Relaxed structures from a DFT study of the aqueous cleavage of the Si-O bond of Si(OH)3-OSO2OH (a cluster model of SiO2 in sulfuric acid) by H3PO4 with H3O⁺; 3 further explicit waters, its parts already together

They can include metastable forms and fragments. Learned potentials proposed many of the starting structures.

The reactants' complex (16 H, 15 O, 1 P, 1 S and 1 Si atoms, charge +1, singlet), relaxed in B3LYP-D4 in a continuum of water:
34
pbc="F F F"
O 0.67 0.218 2.845
S 1.666 0.392 1.79
O 2.134 -0.884 1.244
O 2.734 1.303 2.122
O 0.817 1.058 0.606
Si 1.292 1.908 -0.747
O 2.576 1.258 -1.462
O 1.734 3.429 -0.403
O -0.109 1.841 -1.604
O 0.519 -2.756 0.471
P -0.584 -2.374 -0.561
O -1.734 -1.596 0.006
O -1.164 -3.748 -1.064
O 0.06 -1.605 -1.748
O -2.939 1.736 1.551
O 2.623 -1.404 -1.95
O -2.352 0.767 -0.821
O -1.786 -0.487 2.346
H -1.495 1.2 -1.139
H 2.619 0.291 -1.672
H 1.086 4.054 -0.043
H -0.201 2.356 -2.422
H 1.139 -2.021 0.788
H -0.83 -0.24 2.568
H -0.53 -4.353 -1.488
H 3.008 -1.711 -2.788
H -3.877 1.878 1.766
H -2.479 2.553 1.808
H 3.1 -1.876 -1.247
H 1.074 -1.599 -1.837
H -2.623 1.226 0.037
H -2.123 -0.192 -0.565
H -2.266 0.379 2.143
H -1.76 -1.003 1.47

The products' complex (16 H, 15 O, 1 P, 1 S and 1 Si atoms, charge +1, singlet), relaxed in B3LYP-D4 in a continuum of water:
34
pbc="F F F"
O -0.032 -2.626 -3.431
S 0.172 -1.508 -2.547
O -0.289 -1.755 -1.159
O -0.772 -0.367 -3.112
O 1.535 -0.97 -2.541
Si 0.652 1.722 -0.278
O 1.068 3.138 0.38
O -0.289 1.808 -1.608
O 1.965 0.831 -0.649
O -2.607 1.652 1.388
P -1.623 0.445 1.334
O -2.13 -0.452 0.16
O -1.566 -0.216 2.665
O -0.196 0.967 0.926
O 3.028 -0.743 1.107
O -0.104 -2.183 3.13
O 1.232 -2.523 0.94
O -2.723 2.794 -0.999
H -0.631 0.487 -2.607
H 1.637 3.756 -0.104
H -1.186 2.231 -1.506
H 1.887 0.173 -1.399
H -2.753 2.132 0.514
H -1.455 -0.998 -0.345
H -0.718 -1.344 2.956
H 2.705 -0.05 0.433
H 2.35 -1.529 1.049
H 3.905 -1.062 0.821
H 0.429 -2.354 2.274
H 0.531 -1.959 3.835
H 0.688 -2.287 0.142
H 1.546 -3.432 0.803
H -3.442 2.459 -1.561
H -2.813 3.762 -1.009

An intermediate (16 H, 15 O, 1 P, 1 S and 1 Si atoms, charge +1, singlet), relaxed in B3LYP-D4 in a continuum of water:
34
pbc="F F F"
O 0.547 1.498 -2.651
S -0.422 1.472 -1.561
O -0.253 2.558 -0.604
O -1.8 1.336 -2.046
O -0.126 0.191 -0.709
Si -0.347 -1.493 -0.731
O 1.211 -1.713 -1.453
O 0.166 -2.084 0.748
O -1.095 -2.345 -1.925
O -4.218 -1.037 1.365
P -2.952 -0.306 0.81
O -2.071 -1.241 0.02
O -2.317 0.214 2.119
O -3.442 0.875 -0.078
O 3.549 0.747 0.441
O 1.642 -0.228 1.953
O -0.165 1.63 1.977
O 2.748 0.122 -1.998
H -0.161 2.082 1.096
H 1.42 -2.592 -1.802
H -0.529 -2.228 1.409
H -2.054 -2.446 -1.83
H -4.792 -1.464 0.704
H 3.114 0.432 -1.113
H -1.478 0.796 2.063
H 4.434 0.399 0.65
H 2.401 0.098 1.365
H 3.604 1.705 0.603
H 1.172 -0.996 1.495
H -2.878 1.084 -0.893
H -0.093 2.325 2.652
H 0.964 0.533 2.011
H 2.092 0.803 -2.31
H 2.13 -0.727 -1.774

An intermediate (16 H, 15 O, 1 P, 1 S and 1 Si atoms, charge +1, singlet), relaxed in B3LYP-D4 in a continuum of water:
34
pbc="F F F"
O 2.92 -1.975 -1.789
S 3.319 -0.635 -2.184
O 4.642 -0.467 -2.712
O 2.341 -0.158 -3.317
O 3.1 0.317 -1.034
Si 1.637 0.596 0.226
O 2.762 1.086 1.314
O 1.184 -0.993 0.099
O 0.994 1.697 -0.854
O -0.433 0.267 3.613
P -0.782 0.215 2.119
O -2.164 0.896 1.959
O -0.899 -1.252 1.591
O 0.313 0.931 1.345
O -3.219 0.638 -0.411
O -0.136 -1.028 -3.087
O -1.223 1.101 -2.039
O -2.054 -0.497 5.381
H 1.398 -0.515 -3.21
H 3.683 1.044 1.019
H 1.711 -1.608 -0.452
H 1.565 1.941 -1.599
H -1.13 -0.057 4.319
H -3.58 -0.258 -0.525
H -0.135 -1.453 0.966
H -2.389 -1.392 5.206
H -2.605 0.812 1.049
H -3.962 1.243 -0.579
H -0.479 -1.329 -3.946
H -0.205 -1.796 -2.494
H -0.921 0.238 -2.475
H -0.417 1.417 -1.503
H -1.992 0.906 -1.41
H -2.844 0.067 5.416

An intermediate (16 H, 15 O, 1 P, 1 S and 1 Si atoms, charge +1, singlet), relaxed in B3LYP-D4 in a continuum of water:
34
pbc="F F F"
O -1.822 2.53 0.548
S -1.677 1.472 -0.449
O -2.857 1.275 -1.273
O -0.451 1.587 -1.236
O -1.563 0.128 0.386
Si -0.287 -0.865 0.852
O 0.742 -1.328 -0.361
O -0.381 -1.601 2.31
O -1.508 -2.285 0.169
O -0.574 2.002 2.851
P 0.872 1.525 2.461
O 1.767 2.599 1.946
O 1.465 0.961 3.806
O 0.745 0.389 1.424
O -0.114 -1.564 -2.754
O 1.983 2.358 -0.593
O -2.596 -1.378 -2.148
O 3.089 0.004 -0.702
H -1.136 -1.499 -2.652
H 1.611 -0.852 -0.422
H -0.971 -2.364 2.399
H -1.125 -3.167 0.022
H -1.124 2.287 2.067
H 1.951 2.541 0.42
H 0.955 0.248 4.233
H 0.102 -2.435 -3.135
H -2.016 -2.05 -0.654
H 0.277 -1.518 -1.796
H 2.49 1.483 -0.689
H 1.035 2.138 -0.852
H -3.292 -1.809 -2.669
H -2.878 -0.447 -1.994
H 3.741 -0.124 0.008
H 3.548 -0.239 -1.524

An intermediate (16 H, 15 O, 1 P, 1 S and 1 Si atoms, charge +1, singlet), relaxed in B3LYP-D4 in a continuum of water:
34
pbc="F F F"
O -0.007 2.318 -2.11
S -0.6 1.982 -0.83
O 0.014 2.654 0.308
O -2.066 2.086 -0.839
O -0.282 0.46 -0.551
Si -0.831 -1.07 -0.991
O 0.47 -1.16 -2.265
O 0.015 -2.182 -0.088
O -1.918 -1.386 -2.179
O -3.785 -1.205 2.186
P -2.636 -0.38 1.529
O -2.182 -1.015 0.228
O -1.569 -0.407 2.64
O -3.158 1.058 1.269
O 2.014 -0.988 1.242
O 2.189 0.595 -2.581
O 0.608 0.906 2.331
O 3.722 0.166 -0.315
H 0.454 1.627 1.67
H 0.228 -1.545 -3.123
H -0.465 -2.562 0.665
H -2.842 -1.464 -1.897
H -4.598 -1.323 1.661
H 2.699 -0.562 0.612
H -0.71 0.145 2.527
H 1.225 -0.418 -2.404
H 1.513 -0.23 1.702
H 1.338 -1.493 0.698
H 1.658 1.411 -2.476
H -2.803 1.52 0.435
H 0.95 1.327 3.137
H 2.784 0.547 -1.796
H 4.503 -0.38 -0.508
H 4.07 0.967 0.112

The products' complex (16 H, 15 O, 1 P, 1 S and 1 Si atoms, charge +1, singlet), relaxed in B3LYP-D4 in a continuum of water:
34
pbc="F F F"
O 2.954 -1.837 -1.638
S 3.431 -0.672 -2.402
O 4.732 -0.841 -3.006
O 2.443 -0.533 -3.646
O 3.292 0.556 -1.612
Si 1.481 0.754 0.455
O 2.857 1.188 1.182
O 1.278 -0.827 0.137
O 0.981 1.773 -0.733
O -0.595 0.138 3.76
P -0.855 0.179 2.262
O -2.214 0.861 2.02
O -0.877 -1.231 1.599
O 0.303 0.984 1.62
O -3.173 0.694 -0.378
O -0.131 -1.043 -2.993
O -1.192 1.114 -2.049
O -2.255 -0.636 5.416
H 1.491 -0.691 -3.382
H 3.668 1.17 0.647
H 1.878 -1.319 -0.49
H 1.632 1.892 -1.449
H -1.344 -0.204 4.45
H -3.573 -0.182 -0.516
H -0.098 -1.404 0.995
H -2.667 -1.477 5.155
H -2.612 0.804 1.081
H -3.889 1.335 -0.532
H -0.574 -1.426 -3.769
H -0.143 -1.743 -2.317
H -0.864 0.232 -2.444
H -0.415 1.467 -1.512
H -1.96 0.931 -1.415
H -2.991 -0.006 5.507
